DFT results

Task: estimate the PBEsol+DMFT result for Ta₁₁MoMn₄Ga₈C₈ (P3m1).
Answer: largest lasting moment of a d shell in the paramagnet 0.879 μB and largest instantaneous moment of a d shell 2.072 μB

Task: estimate the PBEsol+DMFT result for a Zr-for-vanadium substitution (Zr_V) in VTe₂ (P3̄m1) (1 in 9).
Answer: largest lasting moment of a d shell in the paramagnet 1.403 μB and largest instantaneous moment of a d shell 2.266 μB

Task: estimate the PBEsol+DMFT result for TiB (Pnma).
Answer: largest lasting moment of a d shell in the paramagnet 0.094 μB and largest instantaneous moment of a d shell 1.576 μB

Task: estimate the PBEsol+DMFT result for Co₃Pt₄Cu (P4/mmm).
Answer: largest lasting moment of a d shell in the paramagnet 1.500 μB, largest instantaneous moment of a d shell 1.889 μB and mass enhancement of the quasiparticles 3.140